Mn at the Ir(111)/TiN(001) coincidence interface, one impurity atom per 1.02 nm², near-coincidence match of 16:11 surface cells, in-plane rotation 4.3°, misfit accommodated by straining TiN 3.6% and 0.3%
functional: r2SCAN
remark: not checked against measurements; an idealized interface, with no sites tried inside the TiN
solute free-surface segregation energy, Ir fracture surface vs bulk Ir substitutional site (negative if favourable): -0.29 eV

W solute at the Ir(111)∥BLG coincidence-lattice interface, 0.83 nm² per solute atom, 13:16 coincidence of surface unit cells, 13.9° in-plane rotation, strain in graphene of -0.5% and -0.5%
functional: r2SCAN+rVV10
remark: not checked against measurements; an idealized interface, with no sites tried inside the graphene
free-surface segregation energy from a substitutional site in bulk Ir (negative if bound) (solute on the graphene fracture surface): 9.00 eV